DFT results

Formula, Space group, System, measured, Functional, Remark, Result
Mg2Cd3ZnO6, C2, -, -, GGA-PBEsol, doubtful, mean electronic dielectric constant ε∞ 3.913; n∞ (orientational average) 1.978
Hg2SiSeS3, P1, -, -, r²SCAN, -, mean electronic dielectric constant ε∞ 7.140; n∞ (orientational average) 2.672
AgF₂H, P6₃/mmc, -, -, DFT-LDA, -, mean electronic dielectric constant ε∞ 2.507; n∞ (orientational average) 1.583; optical birefringence (extraordinary minus ordinary) 0.011
LiLa2AuO2Se2, P-4m2, -, -, GGA-PBEsol, doubtful, mean electronic dielectric constant ε∞ 7.897; n∞ (orientational average) 2.810
Mg₂SiSe₄, I4̄2m, -, -, HLE16, -, mean electronic dielectric constant ε∞ 3.944; n∞ (orientational average) 1.986; optical birefringence (extraordinary minus ordinary) 0.006
Sr2Sb2O7, Imma, -1.6% biaxial strain in the (001) plane, -, r2SCAN+D4, -, mean electronic dielectric constant ε∞ 3.653; n∞ (orientational average) 1.911
Cd₂Zn₆S₅Se₃, P3m1, -, -, GGA-PBEsol, doubtful, mean electronic dielectric constant ε∞ 6.790; orientation-averaged phonon thermal conductivity at 300 K 4.592 W m⁻¹ K⁻¹; κL perpendicular to c at 300 K 5.341 W m⁻¹ K⁻¹; c-axis κ_lat at 300 K 3.095 W m⁻¹ K⁻¹; direction-averaged lattice contribution to the thermal conductivity at 300 K with every element isotopically pure 4.733 W m⁻¹ K⁻¹; n∞ (orientational average) 2.606
Mg₂ZnO₃, Immm, -, -, r2SCAN+D3(BJ), -, mean electronic dielectric constant ε∞ 3.491; n∞ (orientational average) 1.868
CaMg₃H₄N₄, P2, -, -, SOGGA, -, mean electronic dielectric constant ε∞ 4.241; n∞ (orientational average) 2.059
CsScGeBr₆, P312, -, -, AM05, -, mean electronic dielectric constant ε∞ 3.545; n∞ (orientational average) 1.883; optical birefringence (extraordinary minus ordinary) -0.303
Ba₃BrCl₅, Amm2, -, -, r2SCAN+D3(BJ)-ATM, -, mean electronic dielectric constant ε∞ 3.152; n∞ (orientational average) 1.775
Zn2Sb2O7, C2/c, on the lattice of Zn2V2O7, -, r2SCAN+D3(BJ), -, mean electronic dielectric constant ε∞ 4.008; n∞ (orientational average) 2.002
Sr₂Ag₂SeTeF₂, P4mm, -, -, GGA-PBEsol, doubtful, mean electronic dielectric constant ε∞ 6.296; n∞ (orientational average) 2.509
Sr₄SbBiO, I4mm, -, -, r²SCAN, doubtful: two programs disagree under PBEsol, mean electronic dielectric constant ε∞ 7.594; n∞ (orientational average) 2.756
BaAgBiTe₃, P2₁/m, -, -, GGA-PBEsol, doubtful, mean electronic dielectric constant ε∞ 12.63; orientation-averaged phonon thermal conductivity at 300 K 0.868 W m⁻¹ K⁻¹; direction-averaged lattice contribution to the thermal conductivity at 300 K with every element isotopically pure 0.870 W m⁻¹ K⁻¹; n∞ (orientational average) 3.553
ordered Mg₀.₇₅Cd₀.₂₅Te, P4̄3m, -, -, r²SCAN, -, mean electronic dielectric constant ε∞ 5.484; n∞ (orientational average) 2.342; optical birefringence (extraordinary minus ordinary) 0.000
K₅AuI₄, C2/m, -, -, GGA-PBEsol, -, mean electronic dielectric constant ε∞ 3.135; n∞ (orientational average) 1.770
BaMgZnSe3, Cmcm, -, -, r²SCAN, -, mean electronic dielectric constant ε∞ 5.746; n∞ (orientational average) 2.397
Al₂SSe₂, Imm2, -, -, GGA-PBEsol, -, mean electronic dielectric constant ε∞ 5.790; n∞ (orientational average) 2.406
rhombohedral perovskite potassium metaniobate, -, -, "KNbO3 (Amm2): electronic permittivity 4.69, refractive index 2.21 (single crystal); KNbO3 (orthorhombic, Amm2): size of the birefringence 0.1323 (single crystal, at 1064 nm)", BLYP, -, mean electronic dielectric constant ε∞ 5.318; n∞ (orientational average) 2.306; optical birefringence (extraordinary minus ordinary) -0.114
Tl2PtIBr5, I4mm, -, -, GGA-PBEsol, doubtful, mean electronic dielectric constant ε∞ 6.152; n∞ (orientational average) 2.480
anatase titanium(IV) oxide, -, -, "electronic permittivity 6.25 (anatase, single crystal, from square of refractive index), refractive index 2.55 (anatase, in air), size of the birefringence 0.073 (anatase, at 589 nm, uniaxial negative)", GGA-PBEsol, -, mean electronic dielectric constant ε∞ 6.662; n∞ (orientational average) 2.581; optical birefringence (extraordinary minus ordinary) -0.112
LaNbO4, I41/a, -, "LaNbO4 (C2/c): refractive index 2.2 (at 589 nm, greatest principal value)", r2SCAN+D3(BJ), -, mean electronic dielectric constant ε∞ 4.328; n∞ (orientational average) 2.080; optical birefringence (extraordinary minus ordinary) -0.049
Sr₂Sn₃O₈, C2/m, -, -, GGA-PBEsol, -, mean electronic dielectric constant ε∞ 3.726; n∞ (orientational average) 1.930